Within SevenNet-l3i5 (machine-learned potential), a CoPt$_2$Cu(110) slab in #47 (4.3 Å film) is found to have a surface energy of 1.7 J m⁻².
Within PBE, the (11-20) surface of Al2CS in P3m1 (8.6 Å film) (remark: doubtful: it includes the strain energy of another functional's geometry) is found to have a surface energy of 1.1 J m⁻².
Within PBE, the (100) surface of BiNbTe4 in Pmn21 (7.6 Å film) (remark: doubtful: it includes the strain energy of another functional's geometry) is found to have a surface energy of 0.2 J m⁻².
Within MEAM (force field), a fcc cobalt(001) slab (10.4 Å film) is found to have a surface energy of 2.3 J m⁻². Experimentally, Co (Fm-3m) has a mean surface energy of 2.282 J/m² (high temperature, near melting point).